Simulation summary

We ran HSE06 hybrid DFT on ScSnMoO₆ in P4₂nm and found that its computed Eg^dir is 2.35 eV.

When Na₂CuZnF₆ in P2₁/c is calculated with r2SCAN meta-GGA, the valence band effective density of states Nv at 300 K is 1.1e+20 per cm³, the ΔE to next VB (same spin) is 0.00 eV and the E_VBM − E_VBM(opposite spin) is 0.67 eV.

When ScTa₂C₂ in C2/c is calculated with r2SCAN meta-GGA, the incompressibility is 203 GPa.

When BaSnOS in Pbcm is calculated with r2SCAN+rVV10, the ΔE(VB1–VB2) is 0.00 eV.

When La2RhCu3 in Pmm2 is calculated with r2SCAN meta-GGA, the per-atom electron population of the occupied Cu(3d) states is 9.7 and the EF-referenced center of mass of the occupied Cu 3d partial DOS is -3.16 eV.

When Y₂NiSb in Amm2 is calculated with r2SCAN meta-GGA, the nearest-neighbour bond length d(Ni–Sb) is 2.72 angstrom and the nearest-neighbour bond length d(Y–Ni) is 2.87 angstrom.

We ran r2SCAN meta-GGA on Pd₆CuIn in P4/mmm and found that its Pd-4d N(EF) per eV per Pd atom is 1.02, its Cu-3d N(EF) per eV per Cu atom is 0.22, its In-5s N(EF) per eV per In atom is 0.11 and its In-5p N(EF) per eV per In atom is 0.19.

When SrCaAuSi₃ in Fmmm is calculated with r2SCAN meta-GGA, the average Bader volume per Sr atom is 18.6 Å3, the average Bader volume per Ca atom is 14.6 Å3, the average Bader volume per Au atom is 30.1 Å3 and the average Bader volume per Si atom is 23.8 Å3.